r²SCAN run on Ni2O3 in R-3c, (11-26) surface finished: E_surf = 1.62 J/m²